Computed values

Al7BN8 (Cm, No. 8), Bi_B, an ordered alloy; r2SCAN; QTAIM charge of the Bi atom with the defect in the +2 charge state: 1.95 e; QTAIM charge of the Bi atom with the defect in the +1 charge state: 1.67 e; QTAIM charge of the Bi atom with the defect in the 0 charge state: 1.49 e; QTAIM charge of the Bi atom with the defect in the -2 charge state: 0.36 e